Calculated properties

- C12H15N7O2 [#11]: r2SCAN+rVV10 average Bader charge of C 0.78 e, average Bader charge of H 0.15 e, average Bader charge of O -1.25 e, average Bader charge of N -1.32 e
- Ti6Ni16Si7 [#225]: r²SCAN average Bader charge of Ti 1.42 e, average Bader charge of Ni -0.66 e, average Bader charge of Si 0.28 e
- YbCoC2 [#38]: r²SCAN average Bader charge of Yb 1.64 e, average Bader charge of Co 0.22 e, average Bader charge of C -0.93 e
- Tm2Ru3Ge5 [#72]: r²SCAN average Bader charge of Tm 1.68 e, average Bader charge of Ru -0.77 e, average Bader charge of Ge -0.21 e
- HfRhIrIn [#119]: r²SCAN average Bader charge of Hf 1.78 e, average Bader charge of Rh -0.88 e, average Bader charge of Ir -1.46 e, average Bader charge of In 0.56 e
- Sc2Mn3Si [#5]: r²SCAN average Bader charge of Sc 1.43 e, average Bader charge of Mn -0.51 e, average Bader charge of Si -1.35 e
- TlHoSe2 [#166]: r2SCAN+rVV10 average Bader charge of Tl 0.58 e, average Bader charge of Ho 1.88 e, average Bader charge of Se -1.23 e
- Pu3HfO7 [#63]: r2SCAN+U average Bader charge of Pu 2.26 e, average Bader charge of Hf 2.71 e, average Bader charge of O -1.35 e
- ScTiRu2 [#123]: r²SCAN average Bader charge of Sc 1.48 e, average Bader charge of Ti 1.39 e, average Bader charge of Ru -1.44 e
- KBiHgF6 [P-31c]: r²SCAN average Bader charge of K 0.91 e, average Bader charge of Bi 2.24 e, average Bader charge of Hg 1.32 e, average Bader charge of F -0.75 e
- C16H13BrFN3O2S [#2]: r2SCAN+rVV10 average Bader charge of F -0.70 e
- Y4SiTeSe2 [#10]: r2SCAN+rVV10 average Bader charge of Y 1.71 e, average Bader charge of Si -2.21 e, average Bader charge of Te -1.48 e, average Bader charge of Se -1.57 e
- CsTbP4O12 [#4]: r²SCAN average Bader charge of Cs 0.93 e, average Bader charge of Tb 2.40 e, average Bader charge of P 3.87 e, average Bader charge of O -1.57 e
- Y2Ag3ZnAl4 [P-4m2]: r²SCAN average Bader charge of Y 1.70 e, average Bader charge of Ag -2.17 e, average Bader charge of Zn -0.90 e, average Bader charge of Al 1.01 e
- K3CdNi2F9 [#164]: r2SCAN+U average Bader charge of K 0.90 e, average Bader charge of Cd 1.50 e, average Bader charge of Ni 1.49 e, average Bader charge of F -0.80 e
- ScMnSn [#189]: r²SCAN average Bader charge of Sc 1.47 e, average Bader charge of Mn 0.13 e, average Bader charge of Sn -1.60 e
- CaZn2F6 [#12]: r²SCAN average Bader charge of Ca 1.72 e, average Bader charge of Zn 1.52 e, average Bader charge of F -0.79 e
- C7H5Br2NO2 [P-1]: r2SCAN+rVV10 average Bader charge of C 0.17 e, average Bader charge of H 0.32 e, average Bader charge of O -0.99 e, average Bader charge of N -0.68 e, average Bader charge of Br -0.06 e
- Dy3Ni6Al2 [#229]: r²SCAN average Bader charge of Dy 1.29 e, average Bader charge of Ni -1.03 e, average Bader charge of Al 1.16 e
- CuAuIn2Se4 [#121]: r2SCAN+rVV10 average Bader charge of Cu 0.42 e, average Bader charge of Au 0.00 e, average Bader charge of In 1.11 e, average Bader charge of Se -0.66 e
- Zn2AlTe4 [#111]: r2SCAN+rVV10 average Bader charge of Zn 0.55 e, average Bader charge of Al 1.98 e, average Bader charge of Te -0.77 e
- Ba2Pd12Si7 [#174]: r²SCAN average Bader charge of Ba 1.20 e, average Bader charge of Pd -0.49 e, average Bader charge of Si 0.50 e
- BiO2 [#136]: r²SCAN average Bader charge of Bi 2.26 e, average Bader charge of O -1.13 e
- NiGa2 [#225]: r²SCAN average Bader charge of Ni -0.65 e, average Bader charge of Ga 0.32 e